First-principles data

Compound & Space group & Case & Functional & Remark & Result \\
\hline
bare m-WO$_{3}$(001) surface & - & ordered monolayer of the phosphonic acid C2H7O3P (R-PO(OH)2 → RPO3H* + H*, R = ethyl, H* on a surface anion), 1.84 molecules per nm², 1 per cell & r2SCAN+rVV10 on rev-vdW-DF2 geometries & not checked against measurements; protons moved, so the layer isn't quite the equation's product & energy of reaction per attached molecule starting from the unfunctionalised substrate and the gas (negative if downhill) -2.26 eV \\
bare Ru(0001) & - & dicarbonyl(cyclopentadienyl)(ethyl)ruthenium adsorbed on a full inhibitor layer of acetic acid (bound by AcOH → C2H3O2* + ½ H2; 7.6 per nm²), 1.57 nm² cell & transition-state theory on optB88-vdW//r2SCAN+rVV10 & not checked against measurements; with estimated vibrations & log10 of the first-order rate constant for molecular desorption in s⁻¹ at 150 °C 12.1 \\
InGaZnO4 & P2/m & Si on Ga's site next to a vacancy of O, with its cations ordered, on the O site with 1 Ga + 3 In neighbours at a mean 2.15 Å, net spin 1 μB at charge +2 and 0 μB at charge +1, in a metastable form at charge +1 & HSE06 hybrid DFT & one charge is never the lowest (negative U); the pair isn't bound at some charges; such energies were too low in their lab check & vertical optical ionization energy, electron to the conduction band, initial charge state +1 1.30 eV; E$_{em}$^vert (h⁺ capture, initial q = +1) 1.72 eV \\
bare Si(100) p(2x2) slab with tilted dimers & - & recoil ejection of Si from the surface, kick along the outward normal to the Si atom, which has 3 Si-Si bonds to the surface and is outermost, 1.18 nm² cell at 0 K & r2SCAN meta-GGA & - & mean length of its Si-Si bonds to the surface (before the kick) 2.37 Å \\
amorphous In-Ga-Zn oxide (In:Ga:Zn = 2:1:1) & - & O atom (neighbours Ga at 1.80 Å (which has 4 O), Ga at 1.81 Å (4 O), In at 2.60 Å (6 O)), defect-free, quenched sample 2, 1 eV broadening, energy scale calibrated to ZnO's measured peak & LAK with a full core hole on r2SCAN geometries & such values missed their lab check; a learned potential made the glass & oxygen K-edge XAS onset (0.25 Mb cross-section threshold) 531.95 eV; O K-edge absorption centroid position in the 528–548 eV window 538.75 eV; location of the 1st of 3 maxima in the O K-edge absorption cross-section 535.3 eV; energy of the 2nd of 3 peaks in the O K-edge XANES 538.0 eV; position of the 3rd of 3 oxygen K-edge X-ray absorption peaks 545.3 eV \\
amorphous oxide with a metal composition of In:Ga:Zn = 1:1:2 & - & O atom (bonded to 2 Ga and 1 Zn; 2.17 Å from the defect) at an O vacancy (charge +2; the missing O was bonded to 2 Ga and 1 Zn; nearest metals Zn at 1.9 Å, Ga at 2.2 Å, Zn at 2.5 Å, Zn at 2.6 Å and Ga at 2.9 Å) & LAK on r2SCAN geometries & such values missed their lab check; a learned potential made the glass; includes a lasting rearrangement of the glass & electric quadrupole coupling constant C_Q of the O-17 nucleus -4.53 MHz \\
HF-mediated Si–O bond cleavage of Si(OH)$_{3}$-OH in water & - & 2 further explicit waters, etchant at 1 mol/L, associative path & ωB97M-V/SMD//B3LYP-D4 & this method missed its lab check; the change with temperature is unreliable & Gibbs free energy of activation ΔG‡ at 80 °C for the greatest climb from the reactants or any previously reached minimum 76.3 kJ/mol; common logarithm of the transition-state theory (TST) rate per bond per second in 1 molar etchant at 80 °C 1.6 \\
gaseous SiH(NH2)2 & - & name: diamidohydridosilicon & binary-encounter-Bethe (BEB) theory on Hartree-Fock orbitals with an ωB97M-V threshold & not checked against measurements & electron-impact ionization rate constant (Maxwellian EEDF, T$_{e}$ = 2 eV) 6.2e-16 m³/s; electron-impact ionization rate constant (Maxwellian EEDF, T$_{e}$ = 3 eV) 3.2e-15 m³/s; electron-impact ionization rate constant (Maxwellian EEDF, T$_{e}$ = 5 eV) 1.6e-14 m³/s; electron-impact ionization rate constant (Maxwellian EEDF, T$_{e}$ = 10 eV) 6.9e-14 m³/s \\